First-principles data

Within r²SCAN, orthorhombic Cu$_{4}$Nd$_{3}$Sn$_{4}$ (Immm) is found to have a mean Bader charge (Nd) of 1.45 e, a mean Bader charge (Cu) of -0.33 e and a mean Bader charge (Sn) of -0.76 e.